Computed values

a single Co adatom on Cu(110) under 3% of biaxial compression; r2SCAN+rVV10 (remark: this method missed its lab check on metal adatoms); E_ads (vs. isolated atom, negative = bound) -3.750 eV
Ge/Al(110) (single adatom); GGA-PBEsol (remark: not checked against measurements); E_ads (vs. isolated atom, negative = bound) -4.799 eV
Sb/WC(0001) (W-terminated, clean), single adatom; r2SCAN+rVV10 (remark: not checked against measurements); E_ads (vs. isolated atom, negative = bound) -4.636 eV
isolated N adatom on clean β-Si3N4(0001); rev-vdW-DF2 (remark: not checked against measurements; the surface is metastable, as it has a lower form); E_ads (vs. isolated atom, negative = bound) -4.079 eV
lone V adatom on the dehydroxylated, siloxane-reconstructed α-quartz SiO2(0001) surface; r2SCAN+rVV10 (remark: this method missed its lab check on metal adatoms); E_ads (vs. isolated atom, negative = bound) -0.377 eV
Os/Ir(100) (single adatom); GGA-PBEsol (remark: the same calculation in r2SCAN+rVV10 missed its lab check on metal adatoms); E_ads (vs. isolated atom, negative = bound) -7.850 eV
Zr/W(211) (single adatom); GGA-PBEsol (remark: the same calculation in r2SCAN+rVV10 missed its lab check on metal adatoms); E_ads (vs. isolated atom, negative = bound) -7.711 eV
Ru/Au(111) (single adatom, 3% biaxial tensile strain); r2SCAN+rVV10 (remark: this method missed its lab check on metal adatoms; the adatom is metastable, as it's lower once it enters or rearranges the surface); E_ads (vs. isolated atom, negative = bound) -3.506 eV